First-principles data

HSE06 gives an O vacancy near the interface of amorphous Al2O3 on amorphous InGa3Zn2O8 (1.2 Å into the amorphous Al2O3 from interface 1) (remark: one site in one model; shallow levels aren't counted; a nearby site is lower; a lower state of another sort isn't counted; includes a wider rearrangement of the stack; a lower structure may be missing) a lowest-formation-energy charge state across the whole amorphous InGa3Zn2O8 band gap of 2 e. HSE06 predicts that O vacancy with added F near the amorphous HfO2/amorphous InGa3Zn2O8 interface (0.7 angstroms inside the InGa3Zn2O8 (amorphous) from interface 2) (remark: one site in one model; shallow levels aren't counted) has a lowest-formation-energy charge state across the whole amorphous InGa3Zn2O8 band gap of 1 e.